Simulation summary

HISS run on SiO2 layer on Si0.75Ge0.25(001) strained to match silicon in-plane, Si dangling bond (backed by two Si and one Ge, a centre of the Pb family) near the interface, 0.9 Å into the Si0.75Ge0.25 from interface 1, total charge +1, reaction: Si-H + H in a bond of the channel → bare Si + H2 (remark: one path at one site in one model; the same calculation in HSE06 missed its lab check) finished: energy of the transition state measured from the separated neutral dangling bond, H2 gas molecule and hole at the top of the Si0.75Ge0.25 valence band = 0.79 eV, ΔE of the final state (reference: dangling bond alone at q = 0, free H2, one hole at the Si0.75Ge0.25 VBM) = 0.16 eV